r²SCAN run on Ni3 Ru1 Sc4 (No. 123), (103) surface, spin-paired calculation finished: surface energy σ = 1.70 J/m²